Simulation summary

When an N atom (in C4H14N3Zr; bonded to 2 C and Zr; one of 2 alike) of the adsorbed product of the step O-Zr(NMe2)3* + NH3 → O-Zr(NH2)(NMe2)2* + HNMe2 (earlier: Zr(NMe2)4 binds at O-H and loses NMe2 as HNMe2) on silanol-terminated SiO₂ (α-cristobalite, (101) face) with 4.9 single ≡Si–OH sites per nm² (adsorbate coverage of 0.61 per nm²) is calculated with r2SCAN on r2SCAN+rVV10 geometries (remark: the product may have lower forms), the N Bader charge (ground state) is -1.31 e, the net Bader charge of the core-ionized nitrogen atom, core-hole charge included is -1.21 e, the Bader electron gain ΔN of the adsorbate in response to core ionization (overestimates the transferred charge) is 0.12 and the max–min spread in initial-state N 1s chemical shifts among like atoms is 0.13 eV. We ran DD-PBE0 on N_O in amorphous In-Ga-Zn-O (In:Ga:Zn = 2:3:1) (at the oxygen site bound to gallium at 1.81 and 1.87 Å and to indium at 2.25 Å before defect formation) (remark: a learned potential made the glass; not checked against measurements, and a related check on crystals missed; a single hole may be bound too weakly; one site in one model) and found that its correlation energy U is -0.35 eV. We ran detailed balance with unit sticking on rev-vdW-DF2 on SiH(CH3)3 adsorbed on Ir(111) (remark: this method missed its lab check on binding energies) and found that its log10(k_d/s⁻¹) for desorption at 200 °C is 10.6, its log10(k_d/s⁻¹) for desorption at 300 °C is 11.3 and its log10(k_d/s⁻¹) for desorption at 400 °C is 11.8. We ran DD-r2SCAN on C on Ge's site next to interstitial O in diamond-cubic Ge (Fd-3m) (in its lowest form at each charge) and found that its relaxation volume ΔV_rel of the 0 charge state is -14.1 Å3, its minimum dE_f/dε over defect orientations for biaxial tensile strain in the (001) plane, charge state 0 is 66 meV/%, its upper bound over defect orientations of the formation energy change per unit tensile biaxial strain in the (001) plane, defect charge 0 is 93 meV/%, its strain derivative of the defect formation energy for uniaxial stress along [110] (tensile strain positive), charge state 0, minimum over defect orientations is -7 meV/% and its strain derivative of the defect formation energy for uniaxial stress along [110] (tensile strain positive), charge state 0, maximum over defect orientations is 82 meV/%. When the bcc W(110)/W(110) interface with 3.5 × 10¹⁴ N atoms/cm² between the two sides (sequence from the lowest layer up, close-packed atomic rows parallel to each other) is calculated with LAK + Landauer transport (remark: the same calculation in r2SCAN missed its lab check on sharp joins of pure metals; an idealized interface), the Sharvin-corrected specific resistance is 0.780 fΩ m², the average reflection probability R is 35.2 % and the Landauer conductance per unit area is 0.4513 ×10¹⁵ S/m². When an O atom (bonded to 3 Ga at 1.82 to 1.90 Å) in amorphous InGaZnO4 of low density (5.24 g/cm³) (defect-free, quenched sample 6) is calculated with DFT-r2SCAN (remark: such values missed their lab check; a learned potential made the glass), the oxygen-17 quadrupolar coupling C_Q is 5.43 MHz and the EFG asymmetry parameter η is 0.13. When the reaction CN* → C* + N* on Al/Rh-terminated RhAl(110) is calculated with rev-vdW-DF2 (remark: not checked against measurements), the ΔE_rxn (species adsorbed separately) is 1.50 eV. We ran DFT-r2SCAN on a Ti atom (bonded to 5 N at 2.06 to 2.17 Å and 1 H at 2.09 Å; bonded to the added H; in the electrode's outer plane) at interstitial H (2.0 Å into the amorphous SiO2 from the electrode's outer plane) in a stack of amorphous SiO₂ sandwiched between TiN(001) electrodes with 1.7 additional O atoms/nm² (remark: one small model of the interface) and found that its Ti Bader charge (ground state) is 1.90 e. We ran rev-vdW-DF2 on the sublimation 1/2 Cu2(iPr-amd)2(s) → CuC8H17N2(g) (molecular solid crystallizing in C2/c, primitive cell containing 4 formula units) (remark: this method missed its lab check on differences between like compounds; this functional's sublimation energies depend on the pseudopotentials) and found that its E_sub (no ZPE or thermal corrections) is 285.5 kJ/mol and its subl. enthalpy (298 K) is 277.7 kJ/mol. When Zn on Si's site next to interstitial Fe in diamond cubic Si (Fd-3m) (charge -1, spin 3/2, about C3v symmetry, nucleus: Si with 4 Si at 2.35 to 2.39 Å and 1 Fe at 2.80 Å, 2.8 Å from the atom with the most spin, mean of 3 alike) is calculated with PBEsol on HSE06 geometries, the Voronoi atomic spin population ρ is -0.007 electrons. We ran transition-state theory on r2SCAN+rVV10 on the reaction [C3H8N]* + Hf(NMe2)4 → NMe2* + [C3H8N]Hf(NMe2)3* (Hf(NMe2)4 = tetrakis(dimethylamido)hafnium) at a full inhibitor layer of trimethylamine (bound by NMe3 → C3H8N* + ½ H2; 3.2 per nm²), less one molecule per cell, on clean (0001) facet of Ru (at a gas pressure of 10 Pa, in a 1.57 nm² simulation cell) (remark: not checked against measurements; from a constrained structure, not a true saddle; with estimated vibrations) and found that its log10(ν / s⁻¹) of the reaction out of the adsorbed state at 250 °C is 8.6 and its log10 k_fwd (k_fwd in s⁻¹, adsorbed reactant) at 250 °C is 0.8. We ran CCSD(T)//ωB97X-D3(BJ) on the SiCl(NH₂)₂⁺ + Cl + 2e⁻ channel in electron ionization of gaseous SiCl₂(NH₂)₂ (remark: not checked against measurements) and found that its reaction threshold energy from thermochemistry at 0 K is 11.11 eV.